Simulation summary

With r2SCAN meta-GGA, we obtain for Ti4Nb4Mo4CoCu3 (P-43m) (remark: doubtful: it includes the strain energy of another functional's geometry) a mixing energy relative to TiNbMoCo and TiNbMoCu in the F$\bar{4}$3m structure of -5.046 meV per atom.
With HSE06 hybrid DFT, we obtain for Co1 Cu1 Mo2 Nb2 Ti2 (P$\bar{4}$m2) (remark: doubtful: it includes the strain energy of another functional's geometry) a mixing energy relative to TiNbMoCo and TiNbMoCu in the F$\bar{4}$3m structure of -67.61 meV per atom.